First-principles data

r2SCAN molecular dynamics predicts that the recoil ejection of GeO from the surface of O-modified Ge(100) (1.6 O atoms/nm² added to the clean p(2×2) buckled-dimer surface) (kick along the outward normal to the group GeO as a whole with ligands that it shared with its neighbours, which has 3 Ge-Ge, 1 Ge-O and 1 O-Ge bonds to the surface and whose Ge lies 0.82 Å below the highest atom, 1.28 nm² cell at 0 K, one trajectory after a recoil of 6.565 eV) has a magnetic moment summed over the atomic spheres of the GeO at 14.96 fs of 0.00 Bohr magnetons, a magnetic moment summed over the atomic spheres of the GeO at 30.94 fs of 0.00 Bohr magnetons, a magnetic moment summed over the atomic spheres of the GeO at 51.82 fs of 0.07 Bohr magnetons, a magnetic moment summed over the atomic spheres of the GeO at 75.73 fs of 0.07 Bohr magnetons, a magnetic moment summed over the atomic spheres of the GeO at 101.35 fs of 0.15 Bohr magnetons and a magnetic moment summed over the atomic spheres of the GeO at 135.63 fs of 0.00 Bohr magnetons.